DFT results

interstitial H near the interfaces of SiO2 on 4H-SiC(0001) and (000-1), 0.6 Å into the amorphous SiO2 from interface 1, the Si face, (0001), of 4H-SiC against SiO2, bonded to 1 Si at charge +1, bonded to 1 Si at charge -1 by TASK (remark: one site in one model; the same calculation in HSE06 missed its lab check) → +1/0 trap level above the valence band edge of 4H-SiC 0.89 eV, 0/-1 trap level above the valence band edge of 4H-SiC 2.01 eV
interstitial H near the interface of Al2O3 on 4H-SiC(0001), 4.8 Å into the 4H-SiC from interface 2, the C face, (000-1), of 4H-SiC against Al2O3, bonded to 1 C + 1 Si at charge +1, bonded to 3 Si at charge -1 by HISS (remark: one site in one model; a metastable level in HSE06; the same calculation in HSE06 missed its lab check) → +1/0 trap level above the valence band edge of 4H-SiC 2.77 eV, 0/-1 trap level above the valence band edge of 4H-SiC 1.48 eV